We ran PET-OMAD-S (machine-learned potential) on ordered Mg0.5Cd0.5S0.5Se0.5 (P3m1, No. 156) (uniaxially strained by +1.2% along [11-20]) and found that its energy difference ΔE with respect to the unstrained lattice is 0.470 meV per atom and its uniaxial stress (tension positive) is 0.496 GPa.
When an ultrathin sheet of W3S4Se2 (uniaxial strain of +1.5% parallel to the shortest primitive vector) is calculated with Stillinger-Weber (force field), the energy difference ΔE with respect to the unstrained lattice is 2.466 meV per atom and the uniaxial stress (tension positive) is 1.778 N/m.
When NaCrSe2 (R-3m, No. 166) (+3% shear deformation between [0001] and [1-100]) is calculated with PET-OMat-S (machine-learned potential), the energy difference ΔE with respect to the unstrained lattice is 1.457 meV per atom and the τ is 0.745 GPa.
We ran non-SCC DFTB+LJ (tight binding) on an ultrathin sheet of MoS2 (biaxial strain ε∥ = +0.5%) and found that its energy difference ΔE with respect to the unstrained lattice is 1.430 meV per atom and its average in-plane stress (tensile positive) is 1.432 N/m.
We ran SevenNet-l3i5 (machine-learned potential) on CrFeB2 (I41md) (+1% uniaxial strain along [110]) and found that its energy difference ΔE with respect to the unstrained lattice is 0.904 meV per atom and its uniaxial stress (tension positive) is 3.475 GPa.
When SmMn2Si2 (I4/mmm, No. 139) ((001)-plane biaxial strain: -1%) is calculated with MACE-MPA-0 (machine-learned potential), the energy difference ΔE with respect to the unstrained lattice is 1.879 meV per atom and the mean biaxial stress (tension positive) is -1.861 GPa.
We ran DFT-LDA on BaPbO3 (Imma) (-1.5% uniaxial strain along [100], other dimensions held) and found that its energy difference ΔE with respect to the unstrained lattice is 2.599 meV per atom and its uniaxial stress (tension positive) is -3.320 GPa.
We ran Stillinger-Weber (force field) on ordered Cd0.75Zn0.25Se (Pm, No. 6) (uniaxially strained by +0.8% along [100]) and found that its energy difference ΔE with respect to the unstrained lattice is 0.484 meV per atom and its uniaxial stress (tension positive) is 0.722 GPa.
When Pb4SnSe5 (I4/mmm) (-0.8% uniaxial strain along [001]) is calculated with PET-OMAD-S (machine-learned potential), the energy difference ΔE with respect to the unstrained lattice is 0.729 meV per atom and the uniaxial stress (tension positive) is -1.048 GPa.
When CuIn2Sn2 (C2/c, No. 15) (biaxially strained by +1% in the (100) plane, cell otherwise fixed) is calculated with SevenNet-l3i5 (machine-learned potential), the energy difference ΔE with respect to the unstrained lattice is 1.485 meV per atom and the mean biaxial stress (tension positive) is 0.952 GPa.
When LaYTa2O8 (P2, No. 3) (biaxially strained by +2.4% in the (001) plane, cell otherwise fixed) is calculated with DFT (PBE), the energy difference ΔE with respect to the unstrained lattice is 11.36 meV per atom and the mean biaxial stress (tension positive) is 5.720 GPa.
We ran DFT (PBEsol) on rock-salt BaS (uniaxially strained by +1% along [001]) and found that its energy difference ΔE with respect to the unstrained lattice is 0.878 meV per atom and its uniaxial stress (tension positive) is 0.932 GPa.
We ran DFT (PBEsol) on an ultrathin sheet of GaTe (biaxial strain ε∥ = -1%) and found that its energy difference ΔE with respect to the unstrained lattice is 1.981 meV per atom and its average in-plane stress (tensile positive) is -0.801 N/m.
We ran DFT (PBE) on Hg2SSe (P3m1) (+2.4% biaxial strain in the (0001) plane, other dimensions held) and found that its energy difference ΔE with respect to the unstrained lattice is 10.29 meV per atom and its mean biaxial stress (tension positive) is 2.265 GPa.
We ran PBE+rVV10L on MoSTe (R3m) (-3% biaxial strain in the (0001) plane) and found that its energy difference ΔE with respect to the unstrained lattice is 25.59 meV per atom and its mean biaxial stress (tension positive) is -6.621 GPa.
We ran MACE-MPA-0 (machine-learned potential) on Bi2Sb (C2/m) (+1% uniaxial strain along [001]) and found that its energy difference ΔE with respect to the unstrained lattice is 0.080 meV per atom and its uniaxial stress (tension positive) is 0.059 GPa.
We ran SevenNet-0 (machine-learned potential) on A15 V3Co ((001)-plane biaxial strain: -0.8%) and found that its energy difference ΔE with respect to the unstrained lattice is 0.907 meV per atom and its mean biaxial stress (tension positive) is -1.483 GPa.
We ran SevenNet-0+D3(BJ) (machine-learned potential) on ordered Ge0.5Si0.5C (P-4m2, No. 115) ((001)-plane biaxial strain: -1.5%) and found that its energy difference ΔE with respect to the unstrained lattice is 4.555 meV per atom and its mean biaxial stress (tension positive) is -4.470 GPa.
We ran EAM (force field) on NiAl3 (R-3m) (-0.75% uniaxial strain along [0001]) (remark: doubtful: it relaxed to a cell whose proportions differ from the given one's by over 8%) and found that its energy difference ΔE with respect to the unstrained lattice is 0.389 meV per atom and its uniaxial stress (tension positive) is -1.185 GPa.
We ran GFN1-xTB (tight binding) on ordered Si0.5Ge0.5 (Imm2, No. 44) ((100)-plane biaxial strain: -0.75%) and found that its energy difference ΔE with respect to the unstrained lattice is 1.209 meV per atom and its mean biaxial stress (tension positive) is -1.119 GPa.
We ran PBE+D3(BJ) on ZrSiTe (P4/nmm, No. 129) ((100)-plane biaxial strain: +0.5%) and found that its energy difference ΔE with respect to the unstrained lattice is 0.536 meV per atom and its mean biaxial stress (tension positive) is 0.854 GPa.
When NiAs-type NbS (P63/mmc) (+2% biaxial strain in the (0001) plane) is calculated with CHGNet 0.3.0 (machine-learned potential), the energy difference ΔE with respect to the unstrained lattice is 5.550 meV per atom and the mean biaxial stress (tension positive) is 2.281 GPa.
When HfSSe (P3m1, No. 156) (biaxially strained by -3.6% in the (0001) plane, cell otherwise fixed) is calculated with optB88-vdW, the energy difference ΔE with respect to the unstrained lattice is 32.85 meV per atom and the mean biaxial stress (tension positive) is -6.501 GPa.
We ran DFT (PBEsol) on In3GaAl2Sb6 (P3m1, No. 156) ((11-20)-plane biaxial strain: -0.5%) and found that its energy difference ΔE with respect to the unstrained lattice is 0.531 meV per atom and its mean biaxial stress (tension positive) is -0.427 GPa.
We ran DFT (PBE) on ordered In0.5Ga0.5P0.5Sb0.5 (Pmm2, No. 25) ((100)-plane biaxial strain: -2.4%) and found that its energy difference ΔE with respect to the unstrained lattice is 11.75 meV per atom and its mean biaxial stress (tension positive) is -2.753 GPa.
When Ni2InSb (Pmn21) (-4.5% uniaxial strain along [001], other dimensions held) is calculated with CHGNet 0.3.0 (machine-learned potential), the energy difference ΔE with respect to the unstrained lattice is 11.91 meV per atom and the uniaxial stress (tension positive) is -5.061 GPa.
We ran PET-OMat-S (machine-learned potential) on ordered Ni3Ge0.5Si0.5 (P4/mmm, No. 123) ((001)-plane biaxial strain: -2.4%) and found that its energy difference ΔE with respect to the unstrained lattice is 13.12 meV per atom and its mean biaxial stress (tension positive) is -8.326 GPa.
When Mn2Fe3Ni5 (P2/m, No. 10) ((001)-plane biaxial strain: -3%) is calculated with MEAM (force field) (remark: doubtful: it relaxed to a cell whose proportions differ from the given one's by over 8%), the energy difference ΔE with respect to the unstrained lattice is 20.21 meV per atom and the mean biaxial stress (tension positive) is -9.618 GPa.
We ran DFT (PBEsol) on ordered MgSe0.25Te0.75 (P-4m2, No. 115) (biaxially strained by +1.5% in the (100) plane, cell otherwise fixed) and found that its energy difference ΔE with respect to the unstrained lattice is 3.653 meV per atom and its mean biaxial stress (tension positive) is 1.236 GPa.
We ran MACE-MPA-0 (machine-learned potential) on Fe12Pt3Pd (I4/mmm) (+2% uniaxial strain along [001]) and found that its energy difference ΔE with respect to the unstrained lattice is 0.925 meV per atom and its uniaxial stress (tension positive) is 1.319 GPa.
When Y3Sc2AlN6 (P3m1, No. 156) (uniaxially strained by +1.2% along [11-20]) is calculated with PET-OMat-S (machine-learned potential), the energy difference ΔE with respect to the unstrained lattice is 1.342 meV per atom and the uniaxial stress (tension positive) is 2.857 GPa.
We ran DFT (PBEsol) on cubic SrTiO3 (Pm-3m) (-1.2% uniaxial strain along [111]) and found that its energy difference ΔE with respect to the unstrained lattice is 1.633 meV per atom and its uniaxial stress (tension positive) is -3.470 GPa.